Calculations on HfZrNbN3 (P3m1) (+2.4% biaxial strain in the (0001) plane) with DFT-PBEsol yield an average volume per atom of 11.5 Å³ per atom.
Calculations on CdMnBi$_2$ (P4/nmm, tetragonal) with DFT (r2SCAN) (remark: not the ground state; doubtful: it includes the strain energy of another functional's geometry) yield an enthalpy of formation of 0.19 eV/atom.